DFT results

At the transition-state theory on HSE06-D3(BJ)//r2SCAN+rVV10 level, the reaction CH3* + H* → CH4(g) (recombinative desorption) at the two atoms of one dimer (Si-CH3 and Si-H) on otherwise H-terminated Si(001)-(2×1) (lateral cell area of 2.36 nm²) (remark: r2SCAN+rVV10 missed its lab check on barriers) shows a log10 of the rate constant of crossing the barrier in s⁻¹ (400 °C) of -7.7, a log10 of the rate constant of crossing the barrier in s⁻¹ (600 °C) of -2.8, a log10 of the rate constant of crossing the barrier in s⁻¹ (800 °C) of 0.2 and a log10 of the rate constant of crossing the barrier in s⁻¹ (1000 °C) of 2.3. According to transition-state theory on ωB97M-V//r2SCAN+rVV10, the ligand transfer F* + Si(CH3)4 → CH3* + SiF(CH3)3, which hands CH3 to a top Si atom (originally bonded to 3 O and 1 F) on α-cristobalite SiO2(101) with 4.9 F per nm² (1.63 nm² cell) (remark: r2SCAN+rVV10 missed its lab check on barriers) has a log10 of the rate constant of crossing the barrier in s⁻¹ (from the adsorbed state, 150 °C) of -17.7, a log10 of the rate constant of crossing the barrier in s⁻¹ (from the adsorbed state, 250 °C) of -12.1 and a log10 of the rate constant of crossing the barrier in s⁻¹ (from the adsorbed state, 350 °C) of -8.2. According to transition-state theory on HSE06-D3(BJ)//r2SCAN+rVV10, the reaction SiHCl2* → SiCl2* + H* (decomposition of an adsorbed fragment; the group's H moves to a surface Si atom that is three or more bonds from its site, and its Si atom bonds to a surface Ge atom that is two bonds from its site) at the two atoms of one dimer (Si-SiHCl2 and Si-H) on otherwise clean Si0.5Ge0.5(001)-2×1, strained to the lattice of Si (−2.0%) (2.36 nm² cell) (remark: r2SCAN+rVV10 missed its lab check on barriers; a lower path may exist; one random arrangement of the alloy; the reference surface relaxed to a lower form) has a log10 of the rate constant of crossing the barrier in s⁻¹ (400 °C) of -1.3, a log10 of the rate constant of crossing the barrier in s⁻¹ (600 °C) of 1.9, a log10 of the rate constant of crossing the barrier in s⁻¹ (800 °C) of 3.9 and a log10 of the rate constant of crossing the barrier in s⁻¹ (1000 °C) of 5.3.